[HSE] RbKSn2O3 in R-3m: complexity factor of the holes in HSE06 = 1.0, hole mass in HSE06, in the lightest direction = 0.21 mₑ, hole mass in HSE06, in the heaviest direction = 0.37 mₑ, least vertical distance from the holes' band to the next, near its edge, in HSE06 = 2.69 eV, assured complexity factor of the holes in HSE06 = 1.0, assured density-of-states mass of the holes in HSE06 = 0.24 mₑ
[HSE] In4SeS5 in Pmmn: complexity factor of the holes in HSE06 = 2.6, hole mass in HSE06, in the lightest direction = 0.37 mₑ, hole mass in HSE06, in the heaviest direction = 3.99 mₑ, least vertical distance from the holes' band to the next, near its edge, in HSE06 = 0.09 eV, assured complexity factor of the holes in HSE06 = 2.6, assured density-of-states mass of the holes in HSE06 = 1.69 mₑ
[HSE] rhombohedral BiSbTeSe2 in #160: complexity factor of the holes in HSE06 = 7.6, hole mass in HSE06, in the lightest direction = 0.13 mₑ, hole mass in HSE06, in the heaviest direction = 0.29 mₑ, least vertical distance from the holes' band to the next, near its edge, in HSE06 = 0.48 eV, assured complexity factor of the holes in HSE06 = 5.4, assured density-of-states mass of the holes in HSE06 = 0.50 mₑ
[HSE] rhombohedral CdInAsS in #160: complexity factor of the holes in HSE06 = 1.6, hole mass in HSE06, in the lightest direction = 0.18 mₑ, hole mass in HSE06, in the heaviest direction = 2.87 mₑ, least vertical distance from the holes' band to the next, near its edge, in HSE06 = 0.22 eV, assured complexity factor of the holes in HSE06 = 1.6, assured density-of-states mass of the holes in HSE06 = 0.36 mₑ
[HSE] monoclinic Cd3PI2Cl in #6, carriers: both: complexity factor of the holes in HSE06 = 1.9, assured complexity factor of the holes in HSE06 = 1.9, least vertical distance from the holes' band to the next, near its edge, in HSE06 = 0.11 eV, mean mass of the heavier carrier in HSE06 = 0.693 mₑ
[HSE] RhSbS in P213: complexity factor of the holes in HSE06 = 5.9, hole mass in HSE06, in the lightest direction = 0.40 mₑ, hole mass in HSE06, in the heaviest direction = 0.40 mₑ, least vertical distance from the holes' band to the next, near its edge, in HSE06 = 0.24 eV, assured complexity factor of the holes in HSE06 = 5.9, assured density-of-states mass of the holes in HSE06 = 1.31 mₑ
[HSE] orthorhombic InAsSe in #62: complexity factor of the holes in HSE06 = 2.8, hole mass in HSE06, in the lightest direction = 0.34 mₑ, hole mass in HSE06, in the heaviest direction = 1.86 mₑ, least vertical distance from the holes' band to the next, near its edge, in HSE06 = 0.00 eV, assured complexity factor of the holes in HSE06 = 2.8, assured density-of-states mass of the holes in HSE06 = 1.18 mₑ
[HSE] ZnWO4 in P2/c: complexity factor of the holes in HSE06 = 5.0, hole mass in HSE06, in the lightest direction = 1.65 mₑ, hole mass in HSE06, in the heaviest direction = 3.50 mₑ, least vertical distance from the holes' band to the next, near its edge, in HSE06 = 0.09 eV, assured complexity factor of the holes in HSE06 = 2.5, assured density-of-states mass of the holes in HSE06 = 3.69 mₑ
[HSE] monoclinic SrCaYRuO6 in #7 (remark: without spin-orbit coupling): complexity factor of the holes in HSE06 = 1.1, hole mass in HSE06, in the lightest direction = 2.33 mₑ, hole mass in HSE06, in the heaviest direction = 24.81 mₑ, least vertical distance from the holes' band to the next, near its edge, in HSE06 = 0.12 eV, assured complexity factor of the holes in HSE06 = 1.1, assured density-of-states mass of the holes in HSE06 = 3.29 mₑ
[HSE] InAl3N4 in Cm: complexity factor of the holes in HSE06 = 3.3, hole mass in HSE06, in the lightest direction = 0.61 mₑ, hole mass in HSE06, in the heaviest direction = 34.36 mₑ, least vertical distance from the holes' band to the next, near its edge, in HSE06 = 0.16 eV, assured complexity factor of the holes in HSE06 = 2.3, assured density-of-states mass of the holes in HSE06 = 2.42 mₑ
[HSE] ZnBeTe2 in P-4m2: complexity factor of the holes in HSE06 = 0.8, hole mass in HSE06, in the lightest direction = 0.38 mₑ, hole mass in HSE06, in the heaviest direction = 0.52 mₑ, least vertical distance from the holes' band to the next, near its edge, in HSE06 = 0.09 eV, assured complexity factor of the holes in HSE06 = 0.8, assured density-of-states mass of the holes in HSE06 = 0.35 mₑ
[HSE] triclinic PtSi3P2 in #1: complexity factor of the holes in HSE06 = 1.5, hole mass in HSE06, in the lightest direction = 0.20 mₑ, hole mass in HSE06, in the heaviest direction = 0.78 mₑ, least vertical distance from the holes' band to the next, near its edge, in HSE06 = 0.24 eV, assured complexity factor of the holes in HSE06 = 1.5, assured density-of-states mass of the holes in HSE06 = 0.49 mₑ
[HSE] CuGa3P2Se2 in P-4m2: complexity factor of the holes in HSE06 = 1.0, hole mass in HSE06, in the lightest direction = 0.56 mₑ, hole mass in HSE06, in the heaviest direction = 0.88 mₑ, least vertical distance from the holes' band to the next, near its edge, in HSE06 = 0.06 eV, assured complexity factor of the holes in HSE06 = 1.0, assured density-of-states mass of the holes in HSE06 = 0.64 mₑ
[HSE] tetragonal AgIn3P2Se2 in #115: complexity factor of the holes in HSE06 = 0.9, hole mass in HSE06, in the lightest direction = 0.61 mₑ, hole mass in HSE06, in the heaviest direction = 1.08 mₑ, least vertical distance from the holes' band to the next, near its edge, in HSE06 = 0.07 eV, assured complexity factor of the holes in HSE06 = 0.9, assured density-of-states mass of the holes in HSE06 = 0.67 mₑ
[HSE] orthorhombic CdSiAsP in #24: complexity factor of the holes in HSE06 = 1.0, hole mass in HSE06, in the lightest direction = 0.27 mₑ, hole mass in HSE06, in the heaviest direction = 0.53 mₑ, least vertical distance from the holes' band to the next, near its edge, in HSE06 = 0.14 eV, assured complexity factor of the holes in HSE06 = 1.0, assured density-of-states mass of the holes in HSE06 = 0.37 mₑ
[HSE] boron trioxide-I: complexity factor of the holes in HSE06 = 3.7, hole mass in HSE06, in the lightest direction = 8.80 mₑ, hole mass in HSE06, in the heaviest direction = 12.9 mₑ, least vertical distance from the holes' band to the next, near its edge, in HSE06 = 0.00 eV, assured complexity factor of the holes in HSE06 = 3.7, assured density-of-states mass of the holes in HSE06 = 17.47 mₑ